Simulation summary

According to r2SCAN+rVV10, the reaction HCl(g) → Cl(surface) + 1/2 H2(g) on Cl-covered Al(111) at a coverage of 14.5 Cl atoms/nm², starting from the clean surface (periodic surface cell, 0.83 nm² in area) (remark: this method missed its lab check; a rebuilt layer, which a real surface needn't reach) has a mean energy of reaction for building up this coverage from zero of -1.36 eV.
According to RPBE//r2SCAN+rVV10, the reaction 1/2 N2(g) → N(surface) on initially bare Ge(100), with buckled dimers (p(2×2)), after adsorbing 1.6 N per nm² (1.28 nm² cell) (remark: r2SCAN+rVV10 missed its lab check on metals; a rebuilt layer, which a real surface needn't reach) has a mean energy of reaction for building up this coverage from zero of 0.59 eV.